When surface decomposition of CH3CHCH* to CH3CCH* + H* on the Al termination of Al3Ti(110) is calculated with rev-vdW-DF2, the C-H separation at the saddle point for the dissociating bond is 1.43 Å, the rigid-slab imaginary frequency at the first-order saddle point, given as a positive number is 625 1/cm, the net Bader charge of the adsorbate at the transition state is -2.42 e and the change in forward activation energy on including zero-point energy is -0.14 eV.